{"compound": "γ-InSe", "space_group": "#160", "method": "r²SCAN+rVV10", "shear modulus [GPa]": 16, "Young's modulus [GPa]": 40}
{"compound": "NbKO2", "space_group": "#187", "method": "r²SCAN", "shear modulus [GPa]": 96, "Young's modulus [GPa]": 238}
{"compound": "Th3As5S", "space_group": "#59", "method": "r²SCAN", "shear modulus [GPa]": 54, "Young's modulus [GPa]": 137}
{"compound": "rhombohedral perovskite AlBiO3", "measured": "density 8.201 g/cm³ (perovskite, from unit-cell volume)", "method": "r²SCAN", "density [g/cm³]": 8.47, "energy above competing phases [meV/atom]": 53, "cohesive energy [eV/atom]": 5.14}
{"compound": "ε1-Cu3Ge", "space_group": "#59", "system": "(1 0 1) surface plane", "measured": "Cu3Ge (Pmmn): work function 4.47 eV (epitaxial film on sapphire, average value, Kelvin probe force microscopy)", "method": "r²SCAN", "work function [eV]": 4.6}
{"compound": "Th3Sc3Zr4Pt7Au3Pb7Sn3", "space_group": "R3m", "system": "neutral Au vacancy", "method": "r²SCAN+rVV10", "change of the net moment by a vacancy [μB]": 0.00}
{"compound": "Zn4MgSe5", "space_group": "#31", "method": "r²SCAN", "density [g/cm³]": 5.03, "energy above competing phases [meV/atom]": 24, "cohesive energy [eV/atom]": 2.97}
{"compound": "Sn2TlCd2Ni6", "space_group": "#164", "method": "r²SCAN", "shear modulus [GPa]": 33, "Young's modulus [GPa]": 87}
{"compound": "Cs5Na13B6O18", "space_group": "#1", "method": "r²SCAN", "formation energy [eV per atom]": -2.1}
{"compound": "SnGaCo", "space_group": "#166", "system": "(01-15) surface plane, spin polarization neglected", "method": "r²SCAN", "work function [eV]": 4.5}
{"compound": "VTaO4", "space_group": "#119", "system": "(1 0 1) surface plane", "method": "r²SCAN", "surface energy [J/m²]": 1.0}
{"compound": "Mo3InTe3", "space_group": "#176", "method": "r²SCAN", "formation energy [eV per atom]": -0.3}
{"compound": "PdNb2Ta4Te", "space_group": "#63", "method": "GGA-PBEsol", "net magnetic moment [μB per atom]": 0.0}
{"compound": "In2SiO5", "space_group": "#2", "method": "HSE", "calculated least direct gap [eV]": 4.21, "calculated band gap with spin-orbit coupling [eV]": 4.13, "density [g/cm³]": 5.71, "energy above competing phases [meV/atom]": 30}
{"compound": "Ir4Ho3Na2Ge10", "space_group": "#127", "method": "r²SCAN", "volume [Å³ per atom]": 19}
{"compound": "TaO5As", "space_group": "#15", "method": "r²SCAN", "formation energy [eV per atom]": -2.2}
{"compound": "Ga3F8", "space_group": "#139", "method": "r²SCAN", "net magnetic moment [μB per atom]": 0.0}
{"compound": "rutile GeO2", "measured": "density 6.239 g/cm³ (tetragonal, 298 K), cohesive energy 340.9 kcal/mol (rutile)", "method": "r²SCAN", "density [g/cm³]": 6.22, "energy above competing phases [meV/atom]": -472, "cohesive energy [eV/atom]": 5.00}
{"compound": "Nb2Zr2SrBa3O12", "space_group": "#148", "method": "r²SCAN", "formation energy [eV per atom]": -3.3}
{"compound": "cuspidine-type Ga2La4O9", "method": "r²SCAN", "shear modulus [GPa]": 49, "Young's modulus [GPa]": 129}
{"compound": "MnMg2N2", "space_group": "#139", "method": "r²SCAN+rVV10", "net magnetic moment [μB per atom]": 0.0}
{"compound": "AlRe2", "space_group": "#139", "method": "r²SCAN", "shear modulus [GPa]": 154, "Young's modulus [GPa]": 390}
{"compound": "VSr2O4", "space_group": "#139", "method": "r²SCAN+U", "calculated band gap [eV]": 0.9}
{"compound": "ReMnSbO7", "space_group": "#147", "method": "r²SCAN+U+rVV10", "shear modulus [GPa]": 30, "Young's modulus [GPa]": 76}
{"compound": "Au3Ag2Ti4C3", "space_group": "#194", "method": "GGA-PBEsol", "bulk modulus [GPa]": 170}
{"compound": "ScSbO3", "space_group": "R3m", "system": "(10-11) surface", "method": "r²SCAN", "surface energy [J/m²]": 0.7}
{"compound": "Sr4O3F2", "space_group": "R-3m", "method": "r²SCAN", "density [g/cm³]": 4.78, "energy above competing phases [meV/atom]": 46, "cohesive energy [eV/atom]": 5.29}
{"compound": "Ra5Sb4Te3", "space_group": "#166", "method": "r²SCAN+rVV10", "calculated band gap [eV]": 0.0}
{"compound": "AlInLiSbN4", "space_group": "#7", "method": "r²SCAN+rVV10", "formation energy [eV per atom]": -0.5}
{"compound": "Cr3B2O6", "space_group": "#58", "method": "HSE", "net magnetic moment [μB per atom]": 0.0}
{"compound": "FeB-type LaSi", "space_group": "#62", "system": "(1 0 1) surface plane", "method": "r²SCAN+rVV10", "surface energy [J/m²]": 1.2}
{"compound": "Al2Mg2LiPTe4", "space_group": "#4", "method": "r²SCAN", "density [g/cm³]": 3.72, "cohesive energy [eV/atom]": 3.33}